Simulation summary

Task: estimate the HSE result for the v_Al-Hf_Al complex in 2H-aluminium nitride (charge -1, spin 1/2, about C1 symmetry, nucleus: N with 3 Al at 1.87 to 1.89 Å, with the most spin).
Answer: isotropic ¹⁴N hyperfine coupling a 29.2 MHz, axial ¹⁴N hyperfine coupling b (A∥ = a + 2b) 37.8 MHz, quadrupole coupling eQVzz/h of ¹⁴N 5.53 MHz, field-gradient asymmetry η 0.03, net spin on the atom (in its Voronoi cell) 0.837 electrons and net s spin on the atom (in its PAW sphere) 0.021 electrons